First-principles data

| Formula | Space group | Functional | Result |
|---|---|---|---|
| BaMn2(PO4)2 | I41/acd | HSE06 | calculated E<sub>g</sub> (direct) 5.42 eV |
| SrVO3 | Cmcm | r2SCAN+U shifted to the HSE06 gap | n<sub>a</sub>(589 nm) 1.71; n (E ∥ b, λ = 589 nm) 1.87; refractive index n<sub>c</sub> at 589 nm 1.81 |
| CaPd4In6 | I-42m | r2SCAN | resistivity–mean free path product along the worst axis 19.4 ×10⁻¹⁶ Ω m² |
| TiAlRbO<sub>4</sub> | Pna2<sub>1</sub>, No. 33 | r2SCAN | electron band mass 6.40 mₑ |
| MnMg<sub>3</sub>Se<sub>4</sub> | P-43m, No. 215 | r2SCAN+rVV10 | elastic constant C<sub>11</sub> 64.2 GPa; elastic constant C<sub>12</sub> 45.8 GPa; elastic constant C<sub>44</sub> 24.1 GPa |
| GaZn<sub>2</sub>Ni<sub>12</sub>Hf | P4/mmm, No. 123 | r2SCAN | shortest Ni–Ni distance 2.48 Å; nearest-neighbour bond length d(Ni–Ga) 2.49 Å; nearest-neighbour bond length d(Ni–Zn) 2.49 Å; nearest-neighbour bond length d(Hf–Ni) 2.55 Å |
| CoAgSe<sub>2</sub> | C2/m, No. 12 | r2SCAN | plasma energy ħω_p 0.32 eV; root-mean-square Fermi velocity 1.64 ×10⁵ m/s; ρ·λ 857 ×10⁻¹⁶ Ω m²; minimum plasma frequency 0.31 eV; ħω_p (max) 0.33 eV; best-axis ρλ 819 ×10⁻¹⁶ Ω m² |
| Np2BrCl5 | Pm | r2SCAN+rVV10 | DOS effective mass m<sub>d</sub>* of the conduction band 33 mₑ; conduction band effective density of states N<sub>c</sub> at 300 K 4.8e+21 cm^-3; splitting between the lowest CB and the next like-spin CB 0.00 eV; DOS effective mass m*<sub>DOS</sub> (holes) 32 mₑ; effective density of states in the valence band at 300 K 4.5e+21 cm^-3; spacing between the uppermost valence band and the next one of like spin 0.00 eV |
| NiRhSe6 | P-1 | r2SCAN | electron occupation of the 3d subshell per nickel atom 8.8; occupied Ni 3d band center relative to the valence band maximum -1.44 eV; electron occupation of the 4d subshell per rhodium atom 8.0; occupied Rh 4d band center relative to the valence band maximum -2.88 eV; electron occupation of the 4p subshell per selenium atom 4.2; occupied Se 4p band center relative to the valence band maximum -3.43 eV |
| Al<sub>2</sub>GaTi<sub>5</sub> | I4/mmm, No. 139 | r2SCAN | shortest Al–Al distance 2.80 Å; nearest-neighbour bond length d(Ti–Ga) 2.80 Å; shortest Ti–Ti distance 2.80 Å |
| Cm<sub>2</sub>O<sub>2</sub>(CO<sub>3</sub>) | Cmcm, No. 63 | r2SCAN | electron m* (∥ b) 1.3 mₑ; electron effective mass m<sub>e</sub>* along the a direction 1.4 mₑ; m<sub>e</sub>*[001] 2.0 mₑ |
| beta-NaFeO2-type InLiS<sub>2</sub> | - | r2SCAN | electron band mass 0.35 mₑ |
| Ti<sub>2</sub>Te<sub>2</sub>S | P2<sub>1</sub>/m, No. 11 | r2SCAN | elastic constant C<sub>44</sub> 45.9 GPa; elastic constant C<sub>55</sub> 16.6 GPa; elastic constant C<sub>66</sub> 35.5 GPa; elastic constant C<sub>15</sub> -4.5 GPa; elastic constant C<sub>25</sub> 4.0 GPa; elastic constant C<sub>35</sub> 13.7 GPa |
| Cr<sub>2</sub>Ca<sub>3</sub>O<sub>7</sub> | I4/mmm, No. 139 | r2SCAN+U | electron occupation of the 3d subshell per chromium atom 4.0; occupied Cr 3d band center relative to the valence band maximum -3.65 eV; electron occupation of the 2p subshell per oxygen atom 5.1; occupied O 2p band center relative to the valence band maximum -3.15 eV |
| K3Bi3NpS8 | R-3m | r2SCAN+rVV10 shifted to the HSE06 gap | calculated absorption onset relative to the band gap 0.87 eV; absorption threshold for vertical transitions at α = 10 μm⁻¹ 3.75 eV; direct absorption coefficient at 589 nm 0.00 per μm; ideal PCE at 0.5 μm absorber thickness (direct transitions only) 2.7 % |
| Al<sub>6</sub>CuBa | P4/mmm, No. 123 | r2SCAN | ε<sub>2</sub>^inter(0.5 eV) 48; ε<sub>2</sub>^inter(0.75 eV) 40; ε<sub>2</sub>^inter(1 eV) 22; ε<sub>2</sub>^inter(1.25 eV) 23; ε<sub>2</sub>^inter(1.5 eV) 23; ε<sub>2</sub>^inter(2 eV) 28 |